Compound, System, Method, Remark, Result
"Ru(0001), with a quarter layer of O in hcp hollows (2×2)", "W atom (bonded to 5 Cl, and to O of the surface) of intact adsorbed WCl5, coverage 0.99 per nm²", r2SCAN ΔSCF on r2SCAN+rVV10 geometries, not checked against measurements; about the mean of a spin-split line; less sure for a transition metal in a compound, "XPS chemical shift of W 4f7/2 vs. W bonded to 6 F in WF₆(g) (adsorbate-free surface work function added) -8.43 eV; initial-state W 4f7/2 binding energy shift (vs. W bound to 6 F in gaseous WF₆, work function of the adsorbate-free surface added) -3.73 eV; final-state (FS) term of the W 4f7/2 CLS (ref. W bound to 6 F in WF₆ gas, adsorbate-free surface WF added) -4.70 eV"
OH-terminated amorphous InGaZnO₄ (6.9 OH nm⁻²), "W atom (in C8H19N2OW; bonded to 2 N and O, and to 2 O of the surface) of the adsorbed product of the step O-W(NtBu)2(NMe2)* + H2O → O-W(NtBu)2(OH)* + HNMe2 (earlier: W(NtBu)2(NMe2)2 binds at O-H and loses NMe2 as HNMe2), θ = 0.86 nm⁻²", r2SCAN ΔSCF on r2SCAN+rVV10 geometries, "not checked against measurements; one small patch, and a learned potential made the glass; the surface is metastable, as it has a lower form; the product may have lower forms; less sure for a transition metal in a compound", core-level W 4f7/2 binding-energy shift (relative to W bonded to 4 N in gaseous W(NtBu)2(NMe2)2) 0.83 eV; initial-state part of the W 4f7/2 shift (relative to W bonded to 4 N in gaseous W(NtBu)2(NMe2)2) 1.64 eV; final-state (screening) part of the W 4f7/2 shift (relative to W bonded to 4 N in gaseous W(NtBu)2(NMe2)2) -0.81 eV
bare Al(111) surface, "W atom (bonded to 5 Cl, and to 4 Al of the surface) of intact adsorbed WCl5, θ = 0.91 nm⁻²", r2SCAN ΔSCF on r2SCAN+rVV10 geometries, not checked against measurements; may be in another magnetic state; less sure for a transition metal in a compound, "XPS chemical shift of W 4f7/2 vs. W bonded to 6 F in WF₆(g) (adsorbate-free surface work function added) -10.32 eV; initial-state W 4f7/2 binding energy shift (vs. W bound to 6 F in gaseous WF₆, work function of the adsorbate-free surface added) -5.52 eV; final-state (FS) term of the W 4f7/2 CLS (ref. W bound to 6 F in WF₆ gas, adsorbate-free surface WF added) -4.80 eV"
clean β-Ga₂O₃(010) surface, "W atom (in F5W; bonded to 5 F, and to 2 O of the surface) of reacted WF6 (split into F5W (on Ga and O) and F (on Ga)), θ = 0.73 nm⁻²", HSE06 ΔSCF on r2SCAN+rVV10 geometries, "not checked against measurements; the surface is metastable, as it has a lower form; other products may be lower; less sure, as electrons probably drifted into a level that the hole pulls down; less sure for a transition metal in a compound", W 4f7/2 binding energy shift relative to W bonded to 6 F in gas-phase WF₆ -3.04 eV
hydroxylated cubic bixbyite In₂O₃(111) (3.4 bridging OH/nm²), "W atom (in F5W; bonded to 5 F, and to O of the surface) of the adsorbed product of the step O-H* + WF6 → O-WF5* + HF, θ = 0.56 nm⁻²", PBEsol ΔSCF on r2SCAN+rVV10 geometries, "not checked against measurements; the product may have lower forms; less sure, as electrons probably drifted into a level that the hole pulls down; less sure for a transition metal in a compound", W 4f7/2 binding energy shift relative to W bonded to 6 F in gas-phase WF₆ -4.58 eV